Q: What does r2SCAN give for gallium on the indium site (next to 12 In) in cubic In7 Y1 (Fm-3m) (1 in 28)?
A: The density of states N(E) averaged over approximately EF ± 0.4 eV is 0.455 states/eV per atom.

Q: What does r2SCAN+SOC give for BaSrPt (P3m1)?
A: The density of states N(E) averaged over approximately EF ± 0.4 eV is 0.475 states/eV per atom.

Task: estimate the LDA result for ZnCr2Te4 (Fd-3m).
Answer: density of states N(E) averaged over approximately EF ± 0.4 eV 0.303 states/eV per atom, spin polarisation near the Fermi level 54.90 % and maximum spin magnetic moment on a single atom 3.005 Bohr magnetons

Q: What does HSE06 give for indium on the germanium site (site 7 of 10) in orthorhombic C1 Ge5 Si1 (Imm2) (5% In)?
A: The density of states N(E) averaged over approximately EF ± 0.4 eV is 0.087 states/eV per atom.

Q: What does PBEsol give for zinc on the indium site (site 1 of 4) in orthorhombic In5 Rh1 (Pmma) (1 in 20)?
A: The density of states N(E) averaged over approximately EF ± 0.4 eV is 0.366 states/eV per atom.

Task: estimate the rev-vdW-DF2 result for tin on the aluminum site (8-fold site) in tetragonal Al3 Ba1 Ga4 (P4/mmm) (1 in 12).
Answer: density of states N(E) averaged over approximately EF ± 0.4 eV 0.290 states/eV per atom

Task: estimate the HISS result for a neutral Cu-on-Zr antisite in HfZr2Cu (P4/mmm) (32-atom cell).
Answer: density of states N(E) averaged over approximately EF ± 0.4 eV 0.678 states/eV per atom

Q: What does r2SCAN+rVV10 give for a neutral rhodium antisite on the platinum site in tetragonal Fe1 Pt1 Rh2 (P4/mmm) (32-atom cell)?
A: The density of states N(E) averaged over approximately EF ± 0.4 eV is 0.730 states/eV per atom, the spin polarisation near the Fermi level is 7.33 %, the M_tot per cell is 33.7 Bohr magnetons and the maximum spin magnetic moment on a single atom is 3.427 Bohr magnetons.

Q: What does HSE06 give for monoclinic ordered Sn0.5Ge0.25Si0.25 (Pm)?
A: The density of states N(E) averaged over approximately EF ± 0.4 eV is 0.043 states/eV per atom.

Q: What does rev-vdW-DF2 give for cadmium on the palladium site (11-fold site) in hexagonal Pd6 Si4 Zr1 (P-6m2) (1 in 36)?
A: The density of states N(E) averaged over approximately EF ± 0.4 eV is 0.394 states/eV per atom.

Task: estimate the r2SCAN result for rhombohedral Au2 Mg4 Zn1 (R-3m).
Answer: density of states N(E) averaged over approximately EF ± 0.4 eV 0.268 states/eV per atom

Task: estimate the vdW-DF2 result for tetragonal Al4 Co2 Cu1 Ru1 (I4/mmm).
Answer: density of states N(E) averaged over approximately EF ± 0.4 eV 0.439 states/eV per atom

Task: estimate the r2SCAN+rVV10 result for Cs2AgPbCl6 (I4/m).
Answer: density of states N(E) averaged over approximately EF ± 0.4 eV 0.158 states/eV per atom

Task: estimate the HSE06 result for cadmium on the silver site (next to 12 Ag) in cubic Ag7 Ni1 (Fm-3m) (1 in 28).
Answer: density of states N(E) averaged over approximately EF ± 0.4 eV 0.253 states/eV per atom

Q: What does rMS-RPBEl give for monoclinic Au2 Ni4 Si7 (C2/m)?
A: The density of states N(E) averaged over approximately EF ± 0.4 eV is 0.187 states/eV per atom.

Q: What does PBEsol give for β-Cr2N?
A: The density of states N(E) averaged over approximately EF ± 0.4 eV is 1.045 states/eV per atom.

Task: estimate the r2SCAN result for iron on the nickel site in cubic Ni2 Np1 (Fd-3m) (25% Fe) (remark: doubtful).
Answer: density of states N(E) averaged over approximately EF ± 0.4 eV 1.190 states/eV per atom, spin polarisation near the Fermi level 55.78 %, M_tot per cell 5.538 Bohr magnetons and maximum spin magnetic moment on a single atom 3.853 Bohr magnetons

Task: estimate the r2SCAN+SOC result for Al substituting for Si (site 1 of 4) in Si2CGe (Pmc21) (1 in 16).
Answer: density of states N(E) averaged over approximately EF ± 0.4 eV 0.098 states/eV per atom

Q: What does WC give for a neutral Au vacancy in Au2Sn3 (P63/mmc) (40-atom cell)?
A: The density of states N(E) averaged over approximately EF ± 0.4 eV is 0.413 states/eV per atom.

Task: estimate the r2SCAN result for tetragonal ordered ZrPdCuGa0.5Al0.5 (P-4m2).
Answer: density of states N(E) averaged over approximately EF ± 0.4 eV 0.393 states/eV per atom

Q: What does PBEsol give for the neutral titanium vacancy (next to 2 Ge, 8 Si and 4 Ti) in monoclinic Ge1 Si7 Ti3 V1 (P2) (36-atom cell)?
A: The density of states N(E) averaged over approximately EF ± 0.4 eV is 0.416 states/eV per atom.

Task: estimate the r2SCAN+SOC result for Se substituting for S (3-fold site) in SrMo6S8 (R-3) (1 in 16).
Answer: density of states N(E) averaged over approximately EF ± 0.4 eV 0.477 states/eV per atom

Q: What does vdW-DF2 give for W substituting for Ta in TaRhAl2 (P4/mmm) (1 in 8)?
A: The density of states N(E) averaged over approximately EF ± 0.4 eV is 0.371 states/eV per atom.

Q: What does HSE06 give for the neutral strontium vacancy in tetragonal Ni1 Si1 Sr1 (P4/nmm) (24-atom cell)?
A: The density of states N(E) averaged over approximately EF ± 0.4 eV is 0.557 states/eV per atom.

Q: What does HISS give for a neutral H interstitial in MgSc2Ni (P4/mmm) (32-atom cell)?
A: The density of states N(E) averaged over approximately EF ± 0.4 eV is 0.491 states/eV per atom.

Task: estimate the HSE06 result for monoclinic Ag1 Se4 Si1 Sn1 (C2).
Answer: density of states N(E) averaged over approximately EF ± 0.4 eV 0.353 states/eV per atom

Task: estimate the PBEsol result for a neutral gallium antisite on the scandium site in trigonal Cu2 Ga2 Mg1 Sc1 (P-3m1) (36-atom cell).
Answer: density of states N(E) averaged over approximately EF ± 0.4 eV 0.375 states/eV per atom

Task: estimate the PBEsol result for the neutral silver vacancy (next to 8 Ag, 3 Mg and 1 Y) in monoclinic Ag6 Mg1 Y1 (C2/m) (32-atom cell).
Answer: density of states N(E) averaged over approximately EF ± 0.4 eV 0.405 states/eV per atom

Task: estimate the HSE06 result for tetragonal Si4 Ta1 Zr5 (P4/m).
Answer: density of states N(E) averaged over approximately EF ± 0.4 eV 0.499 states/eV per atom

Q: What does r2SCAN give for rhombohedral Fe9 Hf1 Nb2 (R-3m)?
A: The density of states N(E) averaged over approximately EF ± 0.4 eV is 0.734 states/eV per atom, the spin polarisation near the Fermi level is 6.13 % and the maximum spin magnetic moment on a single atom is 2.600 Bohr magnetons.

Task: estimate the r2SCAN result for the neutral aluminum vacancy in tetragonal Al2 Co1 Ti1 (P4/mmm) (32-atom cell).
Answer: density of states N(E) averaged over approximately EF ± 0.4 eV 0.728 states/eV per atom

Q: What does HSE06 give for a neutral hafnium antisite on the zinc site in hexagonal C2 Hf4 In1 Zn1 (P-6m2) (32-atom cell)?
A: The density of states N(E) averaged over approximately EF ± 0.4 eV is 0.302 states/eV per atom.